{"formula": "La4Pt4Bi3Sb", "sg": "Imm2", "xc": "r2SCAN+SOC", "remark": "doubtful: it includes the strain energy of another functional's geometry", "E_f [eV/atom]": -1.08}